Simulation summary

| crystal | symmetry | case | theory | remark | ΔE<sub>f</sub> [eV atom⁻¹] | expt. |
|---|---|---|---|---|---|---|
| cubic lanthanum aluminum oxide | Pm-3m, #221 | - | PBEsol | - | -3.41 | LaAlO3 (perovskite, R-3c): formation enthalpy = -1801.6 kJ/mol, or -3.7345 eV/atom (298 K) |
| SnCuO<sub>2</sub> | P4mm, #99 | - | PBE+D3(BJ) | - | -0.82 | - |
| Pd<sub>4</sub>GeSi<sub>3</sub> | P2<sub>1</sub>, #4 | - | r²SCAN | - | -0.48 | - |
| Ag2B3 | P63/mmc | - | LDA | doubtful: it includes the strain energy of another functional's geometry | 0.81 | - |
| Mg<sub>3</sub>F<sub>2</sub>Br<sub>4</sub> | I4/mmm, #139 | - | PBE | - | -2.08 | - |
| VZrN<sub>2</sub> | Pmm2, #25 | - | PET-OMat-S (machine-learned potential) | - | -1.17 | - |
| CuLi<sub>2</sub> | R3m, #160 | - | PW91 | - | 0.02 | - |
| VAu<sub>3</sub>O<sub>4</sub> | C2/c, #15 | - | PBE+U | - | -1.05 | - |
| Al<sub>2</sub>RhCo | P4/mmm, #123 | - | r²SCAN | doubtful: it includes the strain energy of another functional's geometry | -0.85 | - |
| InAl3S6 | Cm | - | PBEsol | - | -0.93 | - |
| Mn2Cu3ZnF12 | Cmmm | - | PBE+U | - | -2.32 | - |
| WHfN<sub>2</sub> | Ama2, #40 | - | PBE | - | -0.95 | - |
| MnK<sub>6</sub>Te<sub>4</sub> | P6<sub>3</sub>mc, #186 | ferromagnetic order | PBEsol | - | -0.87 | - |
| InGaBAs3 | P3m1 | - | PET-OMAD-S (machine-learned potential) | - | 0.08 | - |
| Ta<sub>6</sub>ZrC<sub>7</sub> | R-3m, #166 | - | PBEsol | - | -0.73 | - |
| Ti5NbN6 | P-3m1 | - | SevenNet-0 (machine-learned potential) | - | -1.66 | - |
| NbTiSr<sub>2</sub>O<sub>6</sub> | I4/m, #87 | - | PBEsol | - | -3.15 | - |
| NiRu<sub>2</sub> | Fm-3m, #225 | - | MACE-MPA-0 (machine-learned potential) | - | 0.72 | - |
| AlAg | P-6m2, #187 | - | PBEsol | - | -0.08 | - |
| matlockite-type BaFCl | P4/nmm, #129 | - | PBE | - | -3.30 | - |
| W<sub>3</sub>Mo | Ama2, #40 | - | PBEsol | - | 0.09 | - |
| Ge<sub>2</sub>Sb<sub>2</sub>Se<sub>2</sub>Te<sub>3</sub> | Cm, #8 | - | PBEsol | doubtful: it includes the strain energy of another functional's geometry | -0.09 | - |
| molybdenum(IV) telluride (MoTe<sub>2</sub>) | - | 2D sheet | r2SCAN+rVV10+SOC | - | -0.21 | - |
| Cd2HgS2Se | Imm2 | - | PBEsol | - | -0.46 | - |